Computed values

ferroelectric t-BaTiO3(001) (P4mm) between (001)-oriented platinum plates with no voltage across them (17 cation planes thick, ending in BaO, at -3% biaxial strain, fcc Pt strained to fit the film, abrupt single-domain model, at the interface that the polarization points toward) was studied in r²SCAN+rVV10 (remark: not checked against measurements), where its Ba(film)–Pt(electrode) contacts per unit interface area equals 33.8 per nm², its shortest contact distance between film Ba and electrode Pt atoms equals 3.10 Å and its avg. contact length, film Ba to electrode Pt equals 3.90 Å.